Simulation summary

CaAg₂In (space group Fm-3m, no. 225), at the lattice parameters of YAg₂In | DFT (PBEsol) | electron-phonon coupling parameter 0.624 | electron mean free path λ (300 K) 6.944 nm
CaAg₂SiS₃Se (space group P1, no. 1) | PET-OMAD-S (machine-learned potential) | formation energy from the elements -0.80 eV/atom
MnNiP₄ (space group P2/m, no. 10) | RPA@PBEsol (remark: doubtful: it includes the strain energy of another functional's geometry) | formation energy from the elements -0.45 eV/atom
ScAlNAs (space group R3m, no. 160) | PET-OMat-S (machine-learned potential) | lowest zone-center optical phonon frequency (negative if imaginary) 18.17 cm⁻¹
GeSi₃ (space group Cmme, no. 67) | DFT (r2SCAN) | cell length a 3.880 angstrom | b 9.457 angstrom | c-axis length 9.559 angstrom | density ρ 2.971 g/cm³ | avg. NN distance rNN 2.367 angstrom | mean separation ⟨d⟩ between silicon and its 4 closest neighbors 2.373 angstrom
CaMgZn₂Al (space group I-4m2, no. 119) | MACE-MPA-0 (machine-learned potential) | K0 49 GPa
ThCdNAs (space group R-3m, no. 166), -1.5% strain applied along the [11-20] axis | DFT (PBEsol) (remark: without LO-TO splitting) | maximum zone-center phonon frequency (no LO-TO splitting) 520 cm⁻¹
MgAg₂SiTe₄ (space group I-42m, no. 121) | SCAN | hole effective mass (harmonic mean over directions) 0.262 m_0